- orthorhombic nickel germanide, (010) surface plane, film thickness 3.4 Å: DFT-PBEsol (remark: doubtful: it includes the strain energy of another functional's geometry) surface energy γ 1.47 J/m^2
- rock-salt InN (space group Fm-3m), (001) surface, 18.6 Å film: PET-OMAD-S (machine-learned potential) surface energy γ 0.83 J/m^2
- ordered W$_{0.5}$Mo$_{0.5}$Si$_{2}$ (space group Cmmm, #65), (100) surface plane, film thickness 9.1 Å: DFT-PBE surface energy γ 2.22 J/m^2
- CaZn$_{2}$Sb$_{2}$ (space group P$\bar{3}$m1, #164), (10$\bar{1}$1) surface plane, film thickness 13.8 Å: SevenNet-0 (machine-learned potential) surface energy γ 0.28 J/m^2
- Ca$_{2}$PI (space group R$\bar{3}$m, #166), (11$\bar{2}$0) surface plane, film thickness 17.2 Å: r2SCAN+D3(BJ) (remark: doubtful: it includes the strain energy of another functional's geometry) surface energy γ 0.90 J/m^2
- ordered PbS$_{0.5}$Se$_{0.5}$ (space group R$\bar{3}$m, #166), (11$\bar{2}$0) surface plane, film thickness 10.8 Å: DFT (LDA) (remark: doubtful: it includes the strain energy of another functional's geometry) surface energy γ 0.70 J/m^2
- YAl$_{2}$Si$_{2}$ (space group P$\bar{3}$m1, #164), (11$\bar{2}$0) surface plane, film thickness 10.4 Å: WC (remark: doubtful: it includes the strain energy of another functional's geometry) surface energy γ 1.20 J/m^2
- S-phase MgCuAl$_{2}$, (010) surface plane, film thickness 13.8 Å: PBE+D4 (remark: doubtful: it includes the strain energy of another functional's geometry) surface energy γ 1.31 J/m^2
- zinc-blende ZnS (space group F-43m), (110) surface, 15.1 Å film: PET-OMAD-S (machine-learned potential) surface energy γ 0.51 J/m^2
- CSi$_{7}$ (space group P3m1, #156), (11$\bar{2}$0) surface plane, film thickness 3.6 Å: DFT-PBEsol surface energy γ 0.81 J/m^2
- PtCu$_{4}$ (space group R$\bar{3}$m, #166), (10$\bar{1}$1) surface plane, film thickness 6.7 Å: DFT (LDA) surface energy γ 2.08 J/m^2
- rock salt yttrium nitride, (110) surface plane, film thickness 3.4 Å: DFT-PBEsol surface energy γ 1.77 J/m^2
- ordered W$_{0.6}$Mo$_{0.4}$ (space group C2/m, #12), (100) surface plane, film thickness 7.0 Å: DFT-PBEsol surface energy γ 3.76 J/m^2
- CoNi2Al3 (space group Cmmm), (100) surface, 8.1 Å film: DFT-PBEsol surface energy γ 1.87 J/m^2
- rock-salt ZrN (space group Fm-3m), (001) surface, 11.5 Å film: DFT-PBE surface energy γ 1.37 J/m^2
- TiWO$_{5}$ (space group Pmn2$_{1}$, #31), (100) surface plane, film thickness 5.7 Å: DFT-PBE surface energy γ 0.57 J/m^2
- LiLaBi$_{2}$ (space group P4/nmm, #129), (100) surface plane, film thickness 4.5 Å: DFT-PBEsol surface energy γ 0.73 J/m^2
- CoCuSi$_{2}$ (space group Pmc2$_{1}$, #26), (010) surface plane, film thickness 11.5 Å: SevenNet-0 (machine-learned potential) surface energy γ 1.37 J/m^2
- Na$_{2}$HF (space group P4/mmm, #123), (110) surface plane, film thickness 7.0 Å: DFT-PBEsol surface energy γ 0.25 J/m^2
- BaGa$_{2}$As$_{2}$ (space group P2$_{1}$/c, #14), (010) surface plane, film thickness 14.8 Å: BLYP+D3 (remark: doubtful: it includes the strain energy of another functional's geometry) surface energy γ 1.02 J/m^2
- CuS2 (space group Pa-3), (001) surface, 5.7 Å film: r2SCAN+D3(BJ) (remark: doubtful: it includes the strain energy of another functional's geometry) surface energy γ 0.46 J/m^2
- TiIrSi2 (space group P21/m), (001) surface, 6.0 Å film: DFT-PBEsol surface energy γ 2.20 J/m^2
- ordered Hf$_{0.5}$Zr$_{0.5}$O$_{2}$ (space group P$\bar{4}$2$_{1}$m, #113), (001) surface plane, film thickness 19.3 Å: DFT-r2SCAN surface energy γ 1.93 J/m^2
- Mg2PtSi (space group P63/mmc), (10-10) surface, 7.4 Å film: DFT (LDA) surface energy γ 1.63 J/m^2
- ordered Cs$_{0.5}$Rb$_{0.5}$H (space group R$\bar{3}$m, #166), (11$\bar{2}$0) surface plane, film thickness 4.3 Å: DFT-PBEsol surface energy γ 0.20 J/m^2
- niobium monocarbide (NbC) (space group P6$_{3}$/mmc, #194), (0001) surface plane, film thickness 8.9 Å: revPBE (remark: doubtful: it includes the strain energy of another functional's geometry) surface energy γ 1.53 J/m^2; vs expt.: NbC (Fm-3m): mean surface energy 2.35 J/m²
- SrF2 (space group Pnma), (001) surface, 7.4 Å film: PET-MAD-S 1.6 (machine-learned potential) surface energy γ 0.62 J/m^2; vs expt.: SrF2 (fluorite, Fm-3m): surface energy 0.26 J/m² (controlled cleavage)
- PtPdSi$_{2}$ (space group Pmc2$_{1}$, #26), (010) surface plane, film thickness 12.2 Å: revPBE (remark: doubtful: it includes the strain energy of another functional's geometry) surface energy γ 1.81 J/m^2
- ordered Sc$_{0.75}$Al$_{0.25}$N (space group C2/m, #12), (010) surface plane, film thickness 7.7 Å: DFT-r2SCAN surface energy γ 2.88 J/m^2
- double perovskite Sr2CoReO6(100) surface, 8.4 Å film: DFT-PBE (remark: not the ground state) surface energy γ 0.88 J/m^2
- costibite CoSbS (space group Pmn21), (100) surface, 7.2 Å film: DFT-r2SCAN (remark: doubtful: it includes the strain energy of another functional's geometry) surface energy γ 1.24 J/m^2
- hcp Pd (space group P63/mmc), (10-10) surface, 11.8 Å film: DFT-PBEsol surface energy γ 1.74 J/m^2; vs expt.: Pd (fcc, Fm-3m): mean surface energy 2.1 J/m²